Calculated properties

crystal & system & theory & remark & stable charge with the Fermi level at the VBM of amorphous La2O3 [e] & stable charge with the Fermi level at the CBM of amorphous La2O3 [e] \\
\hline
O vacancy next to 2 substitutional N on 2 neighboring O sites, near the interface of amorphous La$_{2}$O$_{3}$ on amorphous SiO$_{2}$ & d$_{int}$ = 0.5 Å (in a-La$_{2}$O$_{3}$, from interface #1) & HISS & one site in one model; shallow levels aren't counted & 3 & -2 \\